Calculated properties

Crystal  Symmetry  Method  Result  measured
PtVO3  P-1  r2SCAN+U  mass per unit volume 8.34 g/cm^3; energy relative to the most stable decomposition products 180 meV per atom  -
CaGaN  P4/nmm  DFT-r2SCAN  mass per unit volume 4.32 g/cm^3; energy relative to the most stable decomposition products -12 meV per atom; cohesion energy 4.10 eV/atom; total density of states (TDOS) at E_F 0.14 per eV per atom  CaGaN (phase not stated): density = 4.268 g/cm³ (tetragonal, X-ray density)
SrZrO₃ (strontium zirconate)  Pnma  r2SCANh  net spin moment 0.00 Bohr magnetons per atom  -
ordered Sc₀.₁₂₅Al₀.₈₇₅N  Cm  a calculation of effective masses (r2SCAN on HSE06's structure, without spin-orbit coupling)  depth of the highest opposite-spin valence state below the valence band maximum 0.00 eV  -